First-principles data

ZrSe2Br2 (C2/m) (-3.6% biaxial strain in the (001) plane) was studied in MACE-MPA-0+D3(BJ) (machine-learned potential) (remark: doubtful: it relaxed to a cell whose proportions differ from the given one's by over 8%), where its lowest optical phonon at the zone centre (negative if imaginary) equals 61.27 cm⁻¹.
Hf5TiS6 (P-62m) ((0001) plane strained biaxially by +1%) was studied in PET-OMAD-S (machine-learned potential) (remark: without LO-TO splitting), where its top optical phonon equals 363 cm⁻¹.
YAgTe2 (P-3m1) was studied in DFT (LDA), where its volume equals 26 Å³ per atom.
Within DD-r2SCANH, orthorhombic BaSi2 (Pnma) (+1.5% uniaxial strain along [001], other dimensions held) is found to have a calculated band gap of 1.4 eV. Experiment gives unstrained BaSi2 (orthorhombic BaSi2 type, Pnma) a band gap of 1.3 eV (300 K, indirect).